compound, space group, case, measured, method, result
TiAl3-type TlPd3, -, -, -, GGA-PBEsol, Debye temperature ΘD from the average sound velocity 247.2 K
tetragonal Zr2TiC3, I4/mmm, -, -, PET-OMAD-S (machine-learned potential), elastic constant C44 125.4 GPa; ν_VRH 0.216; aggregate compressional wave velocity VP 8.237 km/s; transverse elastic wave velocity in the polycrystal 4.958 km/s; Debye temperature ΘD from the average sound velocity 715.6 K
tetragonal tin(II) sulfide, P4_2/mmc, -, SnS (Pnma): formation enthalpy = -100.42 kJ/mol (298 K), PET-OMAD-S (machine-learned potential), E_form -0.19 eV per atom
double perovskite Rb2NaInF6, -, in the unit cell of Cs2NaInF6, -, PET-OMAD-S (machine-learned potential), isotropic shear modulus μ (Hill approximation) 17.28 GPa; aggregate Young's modulus Y (VRH) 42.75 GPa; elastic constant C11 51.32 GPa; elastic constant C12 15.00 GPa; elastic constant C44 16.71 GPa; ν_VRH 0.237
tetragonal B2AsSb, P-4m2, -, -, HSE, "calculated direct gap Eg,dir 1.492 eV"
tetragonal ordered Sc0.5Al0.5N, P-4m2, -, -, GGA-PBE, "calculated direct gap Eg,dir 2.925 eV"
B2 BePd, -, -, -, r²SCAN, Debye temperature ΘD from the average sound velocity 422.9 K
trigonal SrGaSnH, P3m1, "uniaxial strain ∥ [0001]: +4.5%, transverse dimensions constant", -, GGA-PBEsol, elastic strain energy 6.636 meV atom⁻¹; axial stress under uniaxial loading (tensile positive) 2.195 GPa